{"formula": "pair of neutral Be and I atoms in vacuum", "case": "lowest state found, V(r)/(Z_1Z_2e²/4πε_0r)", "xc": "scalar-relativistic r2SCAN", "remark": "not checked against measurements", "interatomic screening function at 0.45 Å separation": 0.0960, "interatomic screening function at 0.5 Å separation": 0.0810, "interatomic screening function at 0.6 Å separation": 0.0576, "interatomic screening function at 0.7 Å separation": 0.0410, "interatomic screening function at 0.8 Å separation": 0.0297, "interatomic screening function at 0.9 Å separation": 0.0221}
{"formula": "bare Pd(111)", "case": "etch step NF3(g) → F (on 3 Pd) + NF2 (on 1 Pd) (NF3 breaking its N-F bond), 1.05 nm² cell", "xc": "rev-vdW-DF2//r2SCAN+rVV10", "remark": "not checked against measurements; its electronic state is in doubt", "activation barrier relative to the adsorbed state [eV]": 0.12, "transition-state energy relative to the separated reactants [eV]": -0.11, "transition-state energy relative to the final state, ETS − EFS [eV]": 1.35, "largest cumulative energy rise between any state and a later one on the reaction pathway [eV]": 0.12}
{"formula": "solid Ta(C5Me5)(C7H7) (C7H7 has SMILES C1=CC=C[CH-]C=C1)", "case": "molecular crystal, space group Pnma, 4 formula units per primitive cell, an ordered model of a disordered crystal", "xc": "PBE0-D4//rev-vdW-DF2", "remark": "the same calculation in rev-vdW-DF2 missed its lab check on differences between like compounds", "electronic sublimation energy (no vibrational corrections) [kJ mol⁻¹]": 95.1, "enthalpy of sublimation at 298 K, estimated as the static sublimation energy minus 2RT [kJ mol⁻¹]": 90.1, "D4 contribution to ΔE_sub (static) [kJ mol⁻¹]": 104.7}
{"formula": "pair of neutral Br and Ta atoms in vacuum", "case": "lowest state found, E(AB) − E(A) − E(B)", "xc": "scalar-relativistic PBE0", "remark": "not checked against measurements; lacks spin-orbit coupling, which matters here", "E_int at R = 1.8 Å [eV]": 2.391, "E_int at R = 2 Å [eV]": -1.849, "E_int at R = 2.2 Å [eV]": -3.481}
{"formula": "reaction Ru(acac)2(CO)2* + O* → Ru(acac)(CO)2* + CH3C(O)2CHC(CH3)O* on Ru(0001)", "case": "acac: acetylacetonate", "xc": "RPBE//rev-vdW-DF2", "remark": "this method puts whole depositions too far uphill", "ΔEr (each adsorbed species calculated separately) [eV]": 0.07}
{"formula": "clean (100) surface of silicon with p(2×2) ordering of buckled dimers", "case": "surface Si atom (bonded to 3 Si, and to O of the adsorbate; 0.5 Å below the adsorbate-free surface's top heavy atom) beside intact adsorbed MeOH, coverage 0.85 × 10¹⁴ cm⁻²", "xc": "PBEsol ΔSCF on r2SCAN+rVV10 geometries", "Si 2p3/2 core-electron binding energy (CEBE) from the adsorbate-free substrate's vacuum level on a scale anchored to one measured line [eV]": 105.24, "ΔEB(Si 2p3/2) relative to the substrate line [eV]": 0.90}
{"formula": "underdense amorphous InGaZnO₄ of density 5.53 g/cm³", "case": "O atom (bonded to 4 In; 3.28 Å from the defect) at an O vacancy holding one H (charge +1; as H on metal; the missing O was bonded to 2 In, 1 Ga and 1 Zn; nearest metals Ga at 1.7 Å, Zn at 2.0 Å, In at 2.6 Å, In at 2.9 Å and Ga at 3.2 Å)", "xc": "r2SCAN meta-GGA", "remark": "such values missed their lab check; a learned potential made the glass", "oxygen-17 quadrupolar coupling C_Q [MHz]": 2.71, "electric-field-gradient (EFG) asymmetry η": 0.51}
{"formula": "clean Cu(111) surface", "case": "reaction [C4H9O3P]H* + Hf(OtBu)4 → [C4H9O3P]Hf(OtBu)3* + tBuOH (Hf(OtBu)4 = tetrakis(tert-butoxo)hafnium) at a full inhibitor layer of butylphosphonic acid (bound by BuPO3H2 → PC4H10O3* + ½ H2; 5.4 per nm²), less one molecule per cell,, surface cell area 1.48 nm²", "xc": "rev-vdW-DF2//r2SCAN+rVV10", "remark": "not checked against measurements; a higher saddle may lie on the way; an unconfirmed saddle; the reference layer relaxed to a lower form", "transition-state energy relative to the separated reactants [eV]": 2.53, "activation energy from the adsorbed state [eV]": 3.19}